Calculated properties

rVV10 gives Cu2SbAsS8 [C2] a mean atomic volume of 25.0 Å³ per atom. r2SCAN predicts that MgLa2Y [P4/mmm] (remark: without LO-TO splitting) has a highest optical phonon frequency at Γ of 188 cm⁻¹.